Calculated properties

With r²SCAN, we obtain for IrSiP (space group Pmn2₁) a shear modulus of 139 GPa and a Young's modulus of 339 GPa.